Simulation summary

compound & case & method & remark & C_Q(⁶⁷Zn) [MHz] & EFG tensor asymmetry \\
\hline
underdense amorphous InGaZnO4 of density 5.53 g/cm³ & Zn atom (bonded to 4 O; 3.62 Å from the defect) at an O vacancy (charge 0; the missing O was bonded to 1 In, 1 Ga and 2 Zn; nearest metals In at 1.9 Å, Zn at 2.0 Å, Zn at 2.2 Å, Ga at 2.3 Å and Zn at 3.6 Å) & r2SCAN & such values missed their lab check; a learned potential made the glass & 21.3 & 0.17 \\